Calculated properties

B3LYP run on BBaLiO3 (P2_1/c), Zn substitutional on B, 1 out of 8 (remark: doubtful: the cell isn't fully relaxed) finished: calculated widest gap near the Fermi level = 4.018 eV, calculated gap between filled and empty levels = 1.869 eV, net spin moment of the cell = 1 μB, largest spin moment on one atom = 0.399 μB